[r2SCAN] GaVO4 [I41/amd]: E_form = -2.23 eV atom⁻¹